Simulation summary

- BaMgSi (Pnma): PBEsol K0 39 GPa
- Ta3O7F (Cmmm), substitutional sulfur on the oxygen site (site 3 of 3), 14.3% S: TPSSh calculated maximum gap around the Fermi energy 2.380 eV, calculated energy of the lowest unoccupied state relative to the highest occupied state 2.380 eV
- NiC2O4 (P2_1/c): PBEsol+SOC (remark: not the ground state) maximum site-projected spin moment 1.605 μ_B, largest absolute orbital contribution to an atom's magnetic moment 0.147 μ_B
- InGaAl8P8Sb2 (C2): v2-sregTM calculated bandgap energy 0.57 eV
- Fe3Pt (P63/mmc), (0001) surface, 6.4 Å film: PBEsol WF 5.01 eV
- chalcopyrite CuAlSe2, substitutional indium on the copper site, 10% In: HSE06 calculated maximum gap around the Fermi energy 1.196 eV, calculated energy of the lowest unoccupied state relative to the highest occupied state 1.196 eV [measured: undoped CuAlSe2 (I-42d): band gap = 2.6 eV]
- MgTiPd (P4/nmm), substitutional niobium on the titanium site, 1 in 8: HSE12s N(E) within ~0.4 eV of EF 0.461 states/eV per atom
- Ti5NbAl2C4 (P3m1), neutral niobium-site vacancy, 48-atom cell, from the pure elements: HSE06 (remark: doubtful: it includes the strain energy of another functional's geometry) formation enthalpy 5.17 eV
- Fe3Si4 (001) surface (C2/m), 13.3 Å film: r²SCAN (remark: doubtful: it includes the strain energy of another functional's geometry) surface energy per unit area 1.60 J/m2
- stannite Cu2CdSiTe4 (I-42m), Ta substituting for Cd, 20% Ta: r²SCAN+D3(BJ) calculated maximum gap around the Fermi energy 0.205 eV, calculated energy of the lowest unoccupied state relative to the highest occupied state 0.205 eV
- Pt3Ag5 (110) surface (P4/mmm), 5.9 Å film: BLYP (remark: doubtful: it includes the strain energy of another functional's geometry) surface energy per unit area 0.87 J/m2
- CaRu2As2 (I4/mmm), Sb substituting for As, 1 in 10: r²SCAN N(E) within ~0.4 eV of EF 0.322 states/eV per atom
- Y3Se2 (R-3m), neutral Y vacancy (6-fold site), 35-atom cell, Y-rich: LDA (remark: doubtful: it includes the strain energy of another functional's geometry) formation enthalpy 2.13 eV
- Ni2SeS3, substitutional phosphorus on the selenium site in a sheet, 1 in 6: r²SCAN a 6.666 angstrom, vertical distance between the top and bottom atoms 2.842 angstrom, mean dopant–neighbour distance over the 3 closest atoms 2.236 angstrom, relative change in area per atom -1.196 %
- FeCo2NiB4 (Pm), substitutional aluminum on the boron site (site 3 of 4), 1 in 16: BLYP (remark: doubtful: it includes the strain energy of another functional's geometry) substitution energy E_sub 1.69 eV
- ScCu4Al (F-43m), Zn substituting for Al, 1 in 4: r²SCAN+D3(BJ)-ATM N(E) within ~0.4 eV of EF 0.332 states/eV per atom